DFT results

With r²SCAN+rVV10, we obtain for K8Bi2Se (Immm, No. 71) a vibrational Helmholtz free energy at 50 K of 14 meV atom⁻¹, a vibrational Helmholtz free energy at 100 K of 4 meV atom⁻¹, a vibrational Helmholtz free energy at 200 K of -31 meV atom⁻¹, a vibrational Helmholtz free energy at 298 K of -77 meV atom⁻¹, a vibrational Helmholtz free energy at 600 K of -264 meV atom⁻¹ and a vibrational Helmholtz free energy at 1000 K of -573 meV atom⁻¹.
With r²SCAN+rVV10, we obtain for defect chalcopyrite HgGa2Se4 a vibrational Helmholtz free energy at 50 K of 26 meV atom⁻¹, a vibrational Helmholtz free energy at 100 K of 20 meV atom⁻¹, a vibrational Helmholtz free energy at 200 K of -4 meV atom⁻¹, a vibrational Helmholtz free energy at 298 K of -40 meV atom⁻¹, a vibrational Helmholtz free energy at 600 K of -191 meV atom⁻¹ and a vibrational Helmholtz free energy at 1000 K of -452 meV atom⁻¹.
With r2SCAN, we obtain for Ca6VN5 (P6_3/mcm, No. 193) a vibrational Helmholtz free energy at 50 K of 55 meV atom⁻¹, a vibrational Helmholtz free energy at 100 K of 53 meV atom⁻¹, a vibrational Helmholtz free energy at 200 K of 42 meV atom⁻¹, a vibrational Helmholtz free energy at 298 K of 23 meV atom⁻¹, a vibrational Helmholtz free energy at 600 K of -75 meV atom⁻¹ and a vibrational Helmholtz free energy at 1000 K of -262 meV atom⁻¹.
With r²SCAN+U, we obtain for ZnCo3O7 (R-3, No. 148) a vibrational Helmholtz free energy at 50 K of 80 meV atom⁻¹, a vibrational Helmholtz free energy at 100 K of 80 meV atom⁻¹, a vibrational Helmholtz free energy at 200 K of 74 meV atom⁻¹, a vibrational Helmholtz free energy at 298 K of 62 meV atom⁻¹, a vibrational Helmholtz free energy at 600 K of -7 meV atom⁻¹ and a vibrational Helmholtz free energy at 1000 K of -152 meV atom⁻¹.